According to r2SCAN meta-GGA, UNpSbN2 in I4mm has an E_form of -1.48 eV atom⁻¹.

At the r²SCAN+rVV10 shifted to the HSE06 gap level, TlSrNbS4 in P21/m shows a long-wavelength limit of the optical refractive index n∞ of 2.41, an electronic part of the relative permittivity (εel) of 5.82, a 589 nm refractive index of 2.59, a long-wavelength Δn of 0.033, a 589 nm birefringence of 0.023 and a νd of 10.